Computed values

Compound; Space group; Case; Method; Remark; Result
Bi2Na; No. 227; -; r2SCAN meta-GGA; -; bulk modulus 35 GPa
SeSn; -; freestanding sheet; PET-MAD-S 1.6 (machine-learned potential); doubtful: the cell's symmetry or starting geometry may have kept it from a lower structure; mean in-plane Young's modulus of the sheet 44.71 N/m